{"compound": "bixbyite indium sesquioxide", "system": "defect pair of a substitutional Mo impurity at the In site and interstitial O, charge 0, spin 1/2, on the In site with 6 O at a mean 2.19 Å, about C1 symmetry, nucleus: In with 6 O at 2.12 to 2.22 Å, 3.66 Å from the atom with the most spin", "method": "PBEsol on HSE06 geometries", "remark": "rough, as it's sensitive to the k-mesh; the isotropic part lacks core polarization", "isotropic hyperfine coupling constant a_iso for ¹¹⁵In [MHz]": 52.8, "anisotropic ¹¹⁵In hyperfine interaction constant b (A∥ = a + 2b) [MHz]": 2.08}
{"compound": "antimony adatom on tungsten (100)", "method": "transition-state theory on r²SCAN+rVV10", "remark": "this method missed its lab check on barriers; the slab's magnetism may be an artefact", "adatom hop rate per path along the second-easiest diffusion direction at 25 °C [s⁻¹]": 6.9e-13, "adatom hop rate per path along the second-easiest diffusion direction at 100 °C [s⁻¹]": 6.5e-08, "adatom hop rate per path along the second-easiest diffusion direction at 250 °C [s⁻¹]": 0.030, "adatom hop rate per path along the second-easiest diffusion direction at 400 °C [s⁻¹]": 42}
{"compound": "Ru(PhEt)(chd) adsorbed on Ru(10-15) precovered with 5.9 NH per nm²", "system": "1.69 nm² cell, PhEt: ethylbenzene, chd: 1,3-cyclohexadiene", "method": "rev-vdW-DF2", "remark": "this method missed its lab check on clean surfaces; a bond is so stretched that an adsorbate may be little more than its pieces; the layer rearranges into a higher form than its reference, and a lower one may exist; an adsorbate's ring lies on the surface, and has nearly left its metal; it may split as it lands; an adsorbed state may be short-lived; the search may have missed a lower arrangement of the layer", "change in adsorption energy relative to the clean surface (positive = weaker binding) [eV]": 2.62}
{"compound": "β-Si3N4(0001) surface terminated with 6.0 OH and 6.0 NH per nm²", "system": "gain peak (mostly the antisymmetric deformation of CH3 bonded to Si) in the infrared difference spectrum (after less before, reacting groups only, field normal to the surface, 20 cm-1 line width) of the step O-H* + SiMe3(NMe2) → O-SiMe3* + HNMe2, 1.5 nm² cell", "method": "r²SCAN+rVV10", "remark": "not checked against measurements; the product may have lower forms", "IR intensity increase ΔI per cell, as one line of the same peak height [km/mol]": 12}
{"compound": "near-interface C_O plus H in an a-HfO2/a-InGa3Zn2O8 stack", "system": "1.9 Å into the amorphous InGa3Zn2O8 from interface 1", "method": "DFT (r2SCAN)", "remark": "one site in one model; shallow levels aren't counted; the passivant doesn't stay bonded at the defect; includes a wider rearrangement of the stack", "equilibrium charge state over the entire bandgap of amorphous InGa3Zn2O8 [e]": 7}
{"compound": "WS2", "space_group": "P63/mmc", "system": "2H polytype, in tension along [0001], other stresses relaxed", "method": "r²SCAN+rVV10", "transverse strain along [2-1-10] at 1% tensile strain [%]": 0.0, "transverse strain along [2-1-10] at 2.5% tensile strain [%]": -0.1, "transverse strain along [2-1-10] at 5% tensile strain [%]": -0.1, "transverse strain along [2-1-10] at 7.5% tensile strain [%]": -0.1, "transverse strain along [2-1-10] at 8.8% tensile strain [%]": -0.1, "transverse strain along [2-1-10] at 10% tensile strain [%]": -0.1}
{"compound": "wurtzite AlN", "space_group": "P63mc", "system": "Be on Al's site next to C on N's site, charge -1, spin 1/2, about C3v symmetry", "method": "hybrid DFT (HSE06)", "combined contribution of all aluminum atoms to the net spin magnetisation [electrons]": 0.07, "combined contribution of all beryllium atoms to the net spin magnetisation [electrons]": 0.09, "combined contribution of all carbon atoms to the net spin magnetisation [electrons]": 0.65, "combined contribution of all nitrogen atoms to the net spin magnetisation [electrons]": 0.19}
{"compound": "ordered Mg0.125Zn0.875Se", "space_group": "F-43m, cubic", "system": "substitutional Sb impurity at the Zn site, an ordered alloy, on the 4b site with 4 Se neighbours at a mean 2.47 Å", "method": "DD-RSH-CAM", "nearest-neighbour Sb–Se distance, charge state +3 [Å]": 2.52, "displacement of Sb from the lattice site in charge state +3 [Å]": 0.02, "nearest-neighbour Sb–Se distance, charge state +2 [Å]": 2.64, "displacement of Sb from the lattice site in charge state +2 [Å]": 0.00, "nearest-neighbour Sb–Se distance, charge state +1 [Å]": 2.68, "displacement of Sb from the lattice site in charge state +1 [Å]": 0.16}
{"compound": "Ni3Sn4", "space_group": "C2/m", "system": "Ni3Sn4-type structure, axes b < c < a, β = 105°, in shear on (100) along [010], other stresses relaxed", "method": "DFT (r2SCAN)", "G (small strain) [GPa]": 54}
{"compound": "trinickel silicide", "space_group": "Pm-3m, cubic", "system": "substitutional W impurity at the Ni site, rich limits set by the pure elements or spontaneous vacancies, ignoring other compounds", "method": "DFT (r2SCAN)", "remark": "not checked against measurements", "solution energy of W under Ni-rich conditions, relative to bulk W [eV]": 1.89, "solution energy of W under Si-rich conditions, relative to bulk W [eV]": 1.31}
{"compound": "clean β-Ga2O3(010) slab", "system": "ordered monolayer of the phosphonic acid C18H39O3P (R-PO(OH)2 → RPO3H* + H*, R = octadecyl, H* on a surface anion), 1.46 molecules per nm², 1 per cell", "method": "r²SCAN+rVV10 on rev-vdW-DF2 geometries", "remark": "not checked against measurements; the uncoated surface has a lower, rebuilt form; protons moved, so the layer isn't quite the equation's product", "grafting energy per molecule from the vapour onto the ungrafted surface (favourable when negative) [eV]": -5.97}
{"compound": "6-coordinate surface site on α-AlF3(01-12)", "system": "top Al atom (originally bonded to 6 F) carrying 3 Cl (the surface has 3 F fewer), 1.92 nm² cell", "method": "r²SCAN+rVV10", "remark": "a state may be metastable", "atomic charge of Al from Bader analysis [e]": 2.58, "total Bader charge on the ligands [e]": -2.41, "outward shift of the Al atom [Å]": 0.69, "shortest Al-surface bond distance, d_min [Å]": 1.85, "number of remaining Al–surface bonds": 3}
{"compound": "β phase of the clean AlAs(001)-c(4×4) surface", "system": "reaction As2(g) → As2* (adsorption of a growth species), 1.28 nm² cell", "method": "rev-vdW-DF2//r²SCAN+rVV10", "remark": "not checked against measurements; a bond of the slab itself opens; includes a rearrangement of the surface", "adsorption energy E_ads (negative if bound) [eV]": -1.00}
{"compound": "clean TiN(100)", "system": "one impact of a neutral 50 eV Ar atom, incident along the normal, on a line that passes 1.08 Å from N at the top and 1.12 Å from Ti 0.2 Å below the top, slab at 0 K, depths below the host's highest atom, negative above it", "method": "r²SCAN molecular dynamics", "remark": "one trajectory, not a mean", "projectile depth in the 0.8 fs snapshot [Å]": -3.92, "projectile depth in the 5 fs snapshot [Å]": -3.27, "projectile depth in the 9.2 fs snapshot [Å]": -2.62, "projectile depth in the 13.4 fs snapshot [Å]": -1.97, "projectile depth in the 17.8 fs snapshot [Å]": -1.33, "projectile depth in the 22.9 fs snapshot [Å]": -0.70}
{"compound": "an O vacancy near the interface of Al2SiO5 on GaN(0001)", "system": "2.5 Å into the amorphous Al2SiO5 from interface 2, the N face, (000-1), of GaN against Al2SiO5, at a site bonded to 1 Al + 1 Si", "method": "HISS", "remark": "one site in one model; a nearby site is lower; a lower state of another sort isn't counted; not converged with the cell's size; a lower structure may be missing; the same calculation in HSE06 missed its lab check", "Fermi level position above the GaN VBM where the stable charge state changes between +2 and 0 [eV]": 2.61}
{"compound": "non-crystalline In-Ga oxide of metal composition In:Ga = 2:1", "system": "In atom (neighbours O at 2.24, 2.24, 2.26, 2.28, 2.31 and 2.36 Å; H at 1.91 Å; nearest metal Ga at 3.33 Å; 1.91 Å from the defect) at an O vacancy holding one H (charge +1; as H on metal; the missing O was bonded to 4 In; nearest metals In at 2.0 Å, In at 2.3 Å, In at 2.4 Å, In at 2.5 Å and In at 3.3 Å)", "method": "DFT (r2SCAN)", "remark": "not checked against measurements; a learned potential made the glass; includes a lasting rearrangement of the glass; without the cell's charged background, about 0.2 eV higher per unit of positive charge; with the core hole its sign may differ", "initial-state ΔBE(In 1s) vs. the In mean in the defect-free film [eV]": 0.51, "initial-state In 1s core-level binding energy shift relative to the same atom in the defect-free structure [eV]": 0.28}
{"compound": "thermal ALD of MoSi2 by sequential MoOCl4 and then SiH2I2 exposures on Mo/Si-terminated tetragonal-phase MoSi2(110)", "system": "doses: 10 Pa for 2 s then 100 Pa for 10 s, with 5 s purges", "method": "a mean-field microkinetic model on rev-vdW-DF2 (worse than guessing on published processes)", "remark": "this model missed its lab check; some by-products' volatility is assumed; no growth of MoSi2, with solid SiO2 favoured; that may be false, as this functional puts deposition too far uphill", "net Mo loading per cycle at T = 100 °C [atoms/nm²]": 0.00, "net Si loading per cycle at T = 100 °C [atoms/nm²]": 0.00, "net Mo loading per cycle at T = 200 °C [atoms/nm²]": 0.00, "net Si loading per cycle at T = 200 °C [atoms/nm²]": 0.00, "net Mo loading per cycle at T = 300 °C [atoms/nm²]": 0.00, "net Si loading per cycle at T = 300 °C [atoms/nm²]": 0.00}
{"compound": "gas-phase abstraction Cu(P(CH3)3)(acac) + NH2 → Cu(CH3C(O)CHC(CH2)O)(P(CH3)3) + NH3", "system": "acac: acetylacetonate", "method": "transition-state theory with Eckart tunneling on ωB97M-V//ωB97X-D3(BJ)", "remark": "not checked against measurements", "log10 of the bimolecular rate constant in cm³/(molecule·s) at 100 °C (high-pressure limit)": -16.6, "log10 of the bimolecular rate constant in cm³/(molecule·s) at 200 °C (high-pressure limit)": -16.0, "log10 of the bimolecular rate constant in cm³/(molecule·s) at 300 °C (high-pressure limit)": -15.6, "log10 of the bimolecular rate constant in cm³/(molecule·s) at 400 °C (high-pressure limit)": -15.2}
{"compound": "V_N–H pair near the Si3N4/GaN heterointerface on the polar faces", "system": "1.4 Å into the GaN from interface 1, the Ga face, (0001), of GaN against Si3N4", "method": "TASK", "remark": "one site in one model; shallow levels aren't counted; the passivant doesn't stay bonded at the defect; the defect moves or rebonds away from this site; a charge that is stable in HSE06 wasn't tried in r2SCAN; its depth differs with its charge", "thermodynamically stable charge state for EF at the GaN valence band maximum [e]": 2, "charge state with the lowest formation energy for EF at the CBM of GaN [e]": -2}
{"compound": "ordered Mg0.75Cd0.25Te", "space_group": "P-43m, cubic", "system": "P interstitial defect, an ordered alloy", "method": "r²SCAN+rVV10", "remark": "a lower state may be missing; the guest may have taken a host atom's site", "no. of unpaired e⁻ (charge +3)": 0.0}
{"compound": "a shorted capacitor of polar (Pca21) Hf0.5Zr0.5O2 (111) between Ir(111) electrodes", "system": "6 cation planes thick, ordered alloy, fcc Ir strained to fit the film, abrupt single-domain model, polarization counted from cubic fluorite, with 1/2 N added for each outermost cation at its top interface", "method": "TASK on r²SCAN+rVV10 geometries", "remark": "not checked against measurements", "polarisation-induced change in mean electron barrier Δφn (both interfaces, up state minus down state) [eV]": -0.39}
{"compound": "amorphous-phase GeSe2", "system": "one He atom, at one cell's bottleneck, centred 2.46 Å from the nearest atom of the undisturbed glass, closest contact He to Se 2.82 Å", "method": "PBE0-D3(BJ) on r²SCAN+rVV10 geometries", "remark": "not checked against measurements; a learned potential made the glass", "ETS − E_gas for permeation (TS: highest point of the easiest path through the glass, gas: free-gas reference state) [eV]": 0.18, "diffusion barrier (highest point on the lowest-barrier path through the glass, relative to the lowest-energy site) [eV]": 0.21}
{"compound": "corundum (aluminium oxide)", "system": "substitutional Tc impurity at the Al site, in its lowest form at each charge", "method": "DD-r²SCAN", "remark": "not checked against measurements", "Ω_rel at q = 0 [Å^3]": 7.8}
{"compound": "amorphous In-Ga-Zn oxide (In:Ga:Zn = 5:1:3)", "system": "In atom (bonded to 5 O; 2.83 Å from the defect) at interstitial H (charge +1; as a hydroxyl; nearest metals In at 2.6 Å, In at 2.6 Å, In at 2.7 Å, In at 2.7 Å and In at 2.8 Å)", "method": "DFT (r2SCAN)", "remark": "not checked against measurements; a learned potential made the glass; without the cell's charged background, about 0.2 eV higher per unit of positive charge; with the core hole its sign may differ", "initial-state ΔBE(In 1s) vs. the In mean in the defect-free film [eV]": -0.25, "initial-state In 1s core-level binding energy shift relative to the same atom in the defect-free structure [eV]": 0.08}